{"formula": "Ga2AlNP2", "sg": "I-4m2, No. 119", "xc": "PET-OMAD-S (machine-learned potential)", "Hill-averaged shear modulus GH [GPa]": 50.94, "E_VRH [GPa]": 131.2, "second-order elastic constant C11 [GPa]": 181.0, "second-order elastic constant C12 [GPa]": 45.04, "second-order elastic constant C13 [GPa]": 82.59, "second-order elastic constant C33 [GPa]": 144.2}
{"formula": "Si6CSn2Ge3", "sg": "C2", "xc": "r2SCAN", "wavenumber of the lowest-lying optical phonon at the Brillouin zone centre (negative if imaginary) [cm^-1]": 80.62}
{"formula": "RbCsMgBrCl3", "sg": "I4mm, No. 107", "case": "(001) in-plane biaxial strain of +1%", "xc": "PBEsol", "remark": "without LO-TO splitting", "highest Γ-point phonon frequency [cm^-1]": 270}
{"formula": "NaSeO4", "sg": "P-1, No. 2", "xc": "HISS", "effective mass of electrons [mₑ]": 0.81}
{"formula": "AuAlS2", "sg": "R-3m, No. 166", "xc": "PBEsol on HSE06 bands + SOC", "orientation-averaged electron mobility at room temperature [cm² V⁻¹ s⁻¹]": 543.5, "μe in the basal plane at room temperature [cm² V⁻¹ s⁻¹]": 585.9, "electron mobility parallel to c at room temperature [cm² V⁻¹ s⁻¹]": 458.8, "300 K hole mobility μp, avg. over crystal directions [cm² V⁻¹ s⁻¹]": 50.68, "basal-plane hole mobility at room temperature [cm² V⁻¹ s⁻¹]": 49.90, "c-axis μp at room temperature [cm² V⁻¹ s⁻¹]": 52.24}
{"formula": "CsH2I", "sg": "Pmmn, No. 59", "case": "(001) in-plane biaxial strain of +1.6%", "xc": "r2SCAN", "wavenumber of the lowest-lying optical phonon at the Brillouin zone centre (negative if imaginary) [cm^-1]": -163.8, "one-third of the trace of the high-frequency dielectric tensor": 2.617, "n∞ (orientational average)": 1.618}
{"formula": "NiCuSn4", "sg": "P4/mmm, No. 123", "case": "shear strain of +2.4% between the [110] and [001] directions", "xc": "r2SCAN", "DOS near EF (about ±0.2 eV) [states/eV per atom]": 0.349, "strain energy Es [meV/atom]": 0.922, "tangential stress [GPa]": 0.582}
{"formula": "Be2ZnHgS4", "sg": "P-42m, No. 111", "xc": "AK13", "one-third of the trace of the high-frequency dielectric tensor": 5.309, "n∞ (orientational average)": 2.304, "double refraction (ne − no)": 0.063}
{"formula": "Pd4AuSn", "sg": "C2/m, No. 12", "xc": "HSE06", "wavenumber of the lowest-lying optical phonon at the Brillouin zone centre (negative if imaginary) [cm^-1]": 94.15}
{"formula": "Cu2AgSn2", "sg": "P-3m1, No. 164", "xc": "PBEsol", "remark": "without LO-TO splitting", "highest Γ-point phonon frequency [cm^-1]": 174}
{"formula": "lithium platinate", "sg": "C2/m, No. 12", "case": "10 GPa", "xc": "PBEsol", "low-frequency dielectric constant": 13.5}
{"formula": "GaAlBSb3", "sg": "Imm2, No. 44", "xc": "r2SCAN", "V/N [Å³ per atom]": 25.3}